Calculations on V_O with added N near the a-HfO₂/a-InGaZn₄O₇ interface (in the amorphous HfO₂, 1.0 Å away from interface 1) with DFT-r2SCAN (remark: one site in one model; shallow levels aren't counted; a nearby site is lower; a lower state of another sort isn't counted; includes a wider rearrangement of the stack) yield a thermodynamically stable charge state with EF at the valence band maximum of amorphous InGaZn₄O₇ of 3 e and a stable charge state with the Fermi level at the conduction band minimum of a-InGaZn₄O₇ of -1 e.
Calculations on an O vacancy near the interface of amorphous Al2O3 on amorphous InGaZn4O7 (1.4 Å into the amorphous InGaZn4O7 from interface 2, at a site bonded to 2 In + 2 Zn) with TASK (remark: one site in one model; shallow levels aren't counted; a lower structure may be missing) yield a thermodynamically stable charge state with EF at the valence band maximum of amorphous InGaZn₄O₇ of 2 e and a stable charge state with the Fermi level at the conduction band minimum of a-InGaZn₄O₇ of 0.00 e.